Simulation summary

At the r²SCAN on HSE06 geometries level, the Al_Y–Al_Y pair in bixbyite Y2O3 (charge -1, spin 1/2, on the Y site with 6 O at a mean 2.28 Å and the Y site with 6 O at a mean 2.28 Å, about C1 symmetry, nucleus: Y with 6 O at 2.21 to 2.41 Å, with the most spin) (remark: hardly checked against measurements for such a metal; the orbital term is left out, and may be large; the isotropic part lacks core polarization) shows an isotropic part of the ⁸⁹Y hyperfine tensor of -45.6 MHz and an A_dip(⁸⁹Y) (A∥ = A_iso + 2A_dip) of -4.37 MHz.